MgHfPtZn in No. 216, at 15 GPa; HSE; volume per atom 15.5 Å³ per atom
CoAuSn₄ in No. 123; HSE (remark: without LO-TO splitting); ω_max(Γ) 178 cm-1
ordered Ga₀.₇₅Al₀.₂₅P₀.₅As₀.₅ in No. 8; HSE; crystal density 4.295 g/cm³; mean nearest-neighbor separation 2.392 Å; unit cell dimension a 13.07 Å; cell length b 3.943 Å; lattice parameter c 6.828 Å; conventional-cell β 100.1 degrees
IrBiTe in No. 29; DFT-LDA (remark: doubtful: it includes the strain energy of another functional's geometry); ΔEf -0.24 eV per atom
BaLaZn₄ in No. 191; r²SCAN; density of states N(E) averaged over approximately EF ± 0.4 eV 0.730 states/eV per atom
ordered Mg₀.₅Zn₀.₅ThN₂ in No. 25; revTPSS (remark: doubtful: it includes the strain energy of another functional's geometry); ΔEf -1.05 eV per atom
LuZrRu₂ in No. 225; DFT-LDA; density of states N(E) averaged over approximately EF ± 0.4 eV 0.483 states/eV per atom; mixing enthalpy with respect to Pm3̄m LuRu and Pm3̄m ZrRu -38.07 meV per atom
ordered Cd₀.₂₅Zn₀.₇₅Se₀.₇₅Te₀.₂₅ in No. 156, +0.75% uniaxial strain along [11-20]; GGA-PBEsol (remark: without LO-TO splitting); ω_max(Γ) 222 cm-1